| compound | method | remark | reaction energy (each species adsorbed separately) [eV] |
|---|---|---|---|
| the reaction RuO(CH3)F3* → RuOF3* + CH3* on Ru(0001) | RPBE//rev-vdW-DF2 | this method puts whole depositions too far uphill | -0.58 |
| dissociation step *CCHCHCHC(C)CC → *CCHCHCHCC + *C2 on the (321) facet of Mo | rev-vdW-DF2 | not checked against measurements | -0.79 |